Compound & Symmetry & Theory & Remark & Result \\
\hline
Li$_4$O$_4$Rh & I4/m & GGA-PBEsol & - & volume 10.3 Å³ per atom \\
Mo$_5$Nb & Cmmm & HSE06 & without LO-TO splitting & highest zone-center phonon 282 cm⁻¹ \\